{"compound": "In2CdF4", "space_group": "I4/mmm", "method": "r2SCAN+rVV10", "volume per atom [Å3/atom]": 16}